Simulation summary

r²SCAN gives VCr (space group Pm-3m) a vanadium 3d occupation number per atom of 3.9, a band center ε_3d − E_F of occupied V states of -1.56 eV, a chromium 3d occupation number per atom of 5.2 and a band center ε_3d − E_F of occupied Cr states of -1.59 eV.
r²SCAN gives CaLa2Pt (space group Cmcm) a lanthanum 5d occupation number per atom of 2.4, a band center ε_5d − E_F of occupied La states of -1.52 eV, a lanthanum 4f occupation number per atom of 0.1, a band center ε_4f − E_F of occupied La states of -1.87 eV, a platinum 5d occupation number per atom of 8.9 and a band center ε_5d − E_F of occupied Pt states of -3.46 eV.